Calculated properties

Task: estimate the HSE06 ΔSCF on r2SCAN+rVV10 geometries result for an S atom (bonded to 2 H, and to Al of the surface; donating 2 H bonds to F) of intact adsorbed H2S on AlN(0001) with a 3:4 ratio of adsorbed F to top-layer Al (coverage 1.00 per nm²) (remark: its lab check passed, but had no case like this; the slab has an unscreened polarization field; the slab's own field lowers the top's lines by roughly 0.55 eV against the substrate's; a bond of the surface opens).
Answer: core-level S 2p3/2 binding energy (from the vacuum level of the adsorbate-free surface, calibrated to one measured line) 170.23 eV

Task: estimate the r2SCAN ΔSCF on HSE06 geometries result for an added S atom (bonded to 1 O at 1.64 Å and 2 Al at 2.35 to 2.45 Å; 5.6 Å into the amorphous Al2O3 from the interface) at an O vacancy with added S (charge +2; 5.6 Å into the amorphous Al2O3 from the interface) in a stack of Al2O3 on InGaZnO4 (both amorphous) (remark: atoms' shifts narrowly missed their lab check; one small model of the interface; includes a wider rearrangement of the stack; a final state kept from drawing electrons into an empty level).
Answer: core-level S 2p3/2 binding energy (on a scale that puts the mean O 1s line of the amorphous Al2O3 at 531 eV, calibrated to one measured line of each element) 164.42 eV